Simulation summary

compound, system, method, remark, result
"gallium dangling bond bonded to three N with Si substituted for the gallium atom, near the interface of SiO2 on the polar faces of Al0.25Ga0.75N", "0.5 Å into the Al0.25Ga0.75N from interface 1, the metal face, (0001), of Al0.25Ga0.75N against SiO2", TASK, one site in one model; the same calculation in HSE06 missed its lab check, Fermi level position above the Al0.25Ga0.75N VBM where the stable charge state changes between +1 and 0 2.67 eV
near-interface V_Ga for Si3N4 on polar-face Al0.25Ga0.75N, "3.2 Å into the Al0.25Ga0.75N from interface 1, the metal face, (0001), of Al0.25Ga0.75N against Si3N4, at a site bonded to 4 N", DFT-HSE06, one site in one model; a metastable level; the defect moves or rebonds away from this site; includes a wider rearrangement of the stack; this method missed its lab check, Fermi level position above the Al0.25Ga0.75N VBM where the stable charge state changes between +3 and +2 1.14 eV; trap level (+3/+2) below EC of Al0.25Ga0.75N 2.58 eV; +3/+2 trap level above the valence band edge of amorphous Si3N4 0.36 eV; (+3/+2) charge transition level below the CBM of amorphous Si3N4 4.08 eV
N vacancy with added O near the Al2O3/Al0.25Ga0.75N(0001) interface, "1.5 Å into the Al0.25Ga0.75N from interface 1, the Ga face, (0001), of Al0.25Ga0.75N against Al2O3", TASK, one site in one model; one charge is only metastable; the same calculation in HSE06 missed its lab check, Fermi level position above the Al0.25Ga0.75N VBM where the stable charge state changes between +1 and 0 4.05 eV